Calculated properties

r²SCAN+rVV10 predicts that Ba8AuBi5 (I-4) has a heat of formation of -1.1 eV per atom.